First-principles data

| formula | symmetry | system | method | remark | common logarithm of the vacancy content per matrix atom that puts half of the Br in Br–vacancy complexes at 100 °C | common logarithm of the vacancy content per matrix atom that puts half of the Br in Br–vacancy complexes at 400 °C | common logarithm of the vacancy content per matrix atom that puts half of the Br in Br–vacancy complexes at 800 °C |
|---|---|---|---|---|---|---|---|
| VSi$_{2}$ (vanadium disilicide) | P6$_{2}$22, no. 180 | Br trapped at a vacancy of Si | PBEsol on rescaled r2SCAN geometries | not checked against measurements; the lowest interstitial has a host atom off its site, which may take a high barrier to reach; in the undisturbed crystal it would dissolve less, bind to vacancies much more strongly and perhaps move faster | -93.4 | -51.7 | -32.3 |